Calculations on perovskite (SrTiO$_3$)_8 containing 6 Sr-site Nd and 6 Ti-site Al (one quasi-random cell, stress-free, space group Amm2, pseudocubic axes a ≤ b ≤ c) with PBEsol on r2SCAN+rVV10 geometries (remark: not checked against measurements) yield a ⟨Z*$_{aa}$⟩ of Al of 2.94 e, an avg. Al Born effective charge (BEC, bb component) of 3.22 e, a ⟨Z*$_{cc}$⟩ of Al of 3.22 e, a ⟨Z*$_{aa}$⟩ of Ti of 6.80 e, an avg. Ti Born effective charge (BEC, bb component) of 5.22 e and a ⟨Z*$_{cc}$⟩ of Ti of 5.22 e.